We ran DFT (r2SCAN) on the 12 non-hydroxyl O atoms (those within 4 Å of the defect) at interstitial H (charge +1; as a hydroxyl; nearest metals Ga at 2.5 Å, In at 2.6 Å, In at 2.7 Å, In at 2.9 Å and Ga at 2.9 Å) in a-InGaZnO4 (remark: not checked against measurements; a learned potential made the glass; includes a lasting rearrangement of the glass; without the cell's charged background, about 0.2 eV higher per unit of positive charge) and found that its average defect-induced change in the initial-state O 1s binding energy of the same atoms is 0.06 eV.